Simulation summary

Mn3Al2B2 [Cmmm]
functional: PBEsol+DMFT at 600 K with a fixed double counting, paramagnetic
E$_g$ (DMFT, paramagnetic): 0.0 eV
largest DMFT instantaneous on-site magnetic moment (z component): 2.70 Bohr magnetons
largest dynamically screened local magnetic moment along a single axis in the paramagnetic phase (DMFT): 2.16 Bohr magnetons

Heusler Co$_2$TiGe
functional: r²SCAN+DMFT at 600 K with a fixed double counting, paramagnetic
E$_g$ (DMFT, paramagnetic): 0.0 eV
largest DMFT instantaneous on-site magnetic moment (z component): 1.54 Bohr magnetons
largest dynamically screened local magnetic moment along a single axis in the paramagnetic phase (DMFT): 0.44 Bohr magnetons

Fe$_4$Ni$_3$ [P-1]
functional: PBEsol+DMFT at 600 K with a fixed double counting, paramagnetic
E$_g$ (DMFT, paramagnetic): 0.0 eV
largest DMFT instantaneous on-site magnetic moment (z component): 2.52 Bohr magnetons
largest dynamically screened local magnetic moment along a single axis in the paramagnetic phase (DMFT): 2.10 Bohr magnetons

Ti$_3$AlO [Cmcm]
functional: r²SCAN+DMFT at 600 K with a fixed double counting, paramagnetic
E$_g$ (DMFT, paramagnetic): 0.0 eV
DMFT quasiparticle mass enhancement m*/m$_b$: 1.20
DMFT electronic specific heat coefficient per formula unit: 8.0 mJ/(mol K²)
DMFT instantaneous local magnetic moment: 1.602 Bohr magnetons
local magnetic moment at long times in dynamical mean-field theory: 0.14 Bohr magnetons

Mg$_2$Ir$_{12}$Si$_7$ [P-6]
functional: PBEsol+DMFT at 600 K with a fixed double counting, paramagnetic
E$_g$ (DMFT, paramagnetic): 0.0 eV
DMFT quasiparticle mass enhancement m*/m$_b$: 1.08
DMFT electronic specific heat coefficient per formula unit: 13.5 mJ/(mol K²)
largest DMFT instantaneous on-site magnetic moment (z component): 1.28 Bohr magnetons
largest dynamically screened local magnetic moment along a single axis in the paramagnetic phase (DMFT): 0.06 Bohr magnetons

HfFeSb [Pnma]
functional: PBEsol+DMFT at 600 K with a fixed double counting, paramagnetic
E$_g$ (DMFT, paramagnetic): 0.0 eV
DMFT quasiparticle mass enhancement m*/m$_b$: 2.14
DMFT electronic specific heat coefficient per formula unit: 18.6 mJ/(mol K²)
largest DMFT instantaneous on-site magnetic moment (z component): 1.87 Bohr magnetons
largest dynamically screened local magnetic moment along a single axis in the paramagnetic phase (DMFT): 0.82 Bohr magnetons

Ru2FeSi [Fm-3m]
functional: PBEsol+DMFT at 600 K with a fixed double counting, paramagnetic
E$_g$ (DMFT, paramagnetic): 0.0 eV
largest DMFT instantaneous on-site magnetic moment (z component): 2.88 Bohr magnetons
largest dynamically screened local magnetic moment along a single axis in the paramagnetic phase (DMFT): 2.68 Bohr magnetons

FeCoPd$_6$ [P4/mmm], double counting: fixed, bands: r2scan, kelvin: 600
functional: r²SCAN+DMFT at 600 K with a fixed double counting, paramagnetic
E$_g$ (DMFT, paramagnetic): 0.0 eV
local magnetic moment at long times in dynamical mean-field theory: 3.06 Bohr magnetons
largest DMFT instantaneous on-site magnetic moment (z component): 3.17 Bohr magnetons

orthorhombic perovskite ScVO$_3$, u: 8.0, double counting: following, bands: r2scan, kelvin: 600
functional: r²SCAN+DMFT at 600 K with U = 8 eV, paramagnetic
E$_g$ (DMFT, paramagnetic): 1.8 eV
largest dynamically screened local magnetic moment along a single axis in the paramagnetic phase (DMFT): 1.92 Bohr magnetons
largest DMFT instantaneous on-site magnetic moment (z component): 2.11 Bohr magnetons

Pd3Tl2S2 [R-3m]
functional: PBEsol+DMFT at 600 K with a fixed double counting, paramagnetic
E$_g$ (DMFT, paramagnetic): 0.0 eV
DMFT quasiparticle mass enhancement m*/m$_b$: 1.07
DMFT electronic specific heat coefficient per formula unit: 7.9 mJ/(mol K²)
largest DMFT instantaneous on-site magnetic moment (z component): 0.81 Bohr magnetons
largest dynamically screened local magnetic moment along a single axis in the paramagnetic phase (DMFT): 0.10 Bohr magnetons

LaTi$_2$Pd$_2$ [C2/m], double counting: fixed, bands: pbesol, kelvin: 600
functional: PBEsol+DMFT at 600 K with a fixed double counting, paramagnetic
E$_g$ (DMFT, paramagnetic): 0.0 eV
DMFT quasiparticle mass enhancement m*/m$_b$: 1.38
DMFT electronic specific heat coefficient per formula unit: 25.7 mJ/(mol K²)
local magnetic moment at long times in dynamical mean-field theory: 0.53 Bohr magnetons
DMFT instantaneous local magnetic moment: 1.722 Bohr magnetons

MgTi$_5$Ga$_3$ [P6$_3$/mcm]
functional: r²SCAN+DMFT at 600 K with a fixed double counting, paramagnetic
E$_g$ (DMFT, paramagnetic): 0.0 eV
DMFT quasiparticle mass enhancement m*/m$_b$: 1.20
DMFT electronic specific heat coefficient per formula unit: 22.5 mJ/(mol K²)
largest DMFT instantaneous on-site magnetic moment (z component): 1.63 Bohr magnetons
largest dynamically screened local magnetic moment along a single axis in the paramagnetic phase (DMFT): 0.20 Bohr magnetons